| Formula | Symmetry | Case | Functional | Result |
|---|---|---|---|---|
| rhombohedral SrPdNiZn | R3m | - | GGA-PBEsol | computed band gap 0.00 eV |
| orthorhombic La5Si2Te | Fmmm | neutral La-site vacancy (3-fold site), 32-atom cell, from the pure elements | GGA-PBEsol | formation energy 1.57 eV |